DFT results

Compound & System & Theory & Remark & Result \\
\hline
hydroxyl-terminated α-Al$_{2}$O$_{3}$(0001) at a bridging OH coverage of 15.3 nm⁻² & Ta atom (bonded to 5 F, and to O of the surface) of intact adsorbed TaF5, 0.73 nm⁻² coverage & PBEsol ΔSCF on r2SCAN+rVV10 geometries & not checked against measurements; a bond of the surface opens; less sure, as electrons probably drifted into a level that the hole pulls down; less sure for a transition metal in a compound & Ta 4f7/2 CLS relative to Ta coordinated to 5 F in an isolated TaF$_{5}$ molecule -3.34 eV \\
α-quartz SiO$_{2}$(0001) with 9.7 OH per nm², all in geminal Si(OH)2 pairs & etch step (*O)2Si(OH)2 + HF(g) + H2O(g) → (*O)2SiF(OH) + H2O(g) + H2O(g) (HF replacing OH, with H2O as the proton's relay), 1.44 nm² surface cell & transition-state theory on ωB97M-V//r2SCAN+rVV10 with a CCSD(T) cluster correction & r2SCAN+rVV10 missed its lab check on barriers; the products lie above the transition state & base-10 logarithm of the forward rate constant in s⁻¹ at 25 °C, with the adsorbed state as the initial state -3.6; base-10 logarithm of the forward rate constant in s⁻¹ at 250 °C, with the adsorbed state as the initial state 2.5; base-10 logarithm of the forward rate constant in s⁻¹ at 600 °C, with the adsorbed state as the initial state 5.8 \\